Simulation summary

| formula | symmetry | case | functional | cell parameter a [angstrom] | c-axis length [angstrom] | average bond length at the dopant site (8 nearest neighbors) [angstrom] | ΔV/V (per-atom volumes) [%] |
|---|---|---|---|---|---|---|---|
| Au5AgZn4 | #123 | Sn substitutional on Zn (8-fold site), 1 in 16 | DFT (r2SCAN) | 3.089 | 17.04 | 2.872 | 1.747 |